We ran r2SCAN on La4SnSb (C2/c, No. 15) and found that its resistivity times mean free path along worst axis is 78.6 ×10⁻¹⁶ Ω m².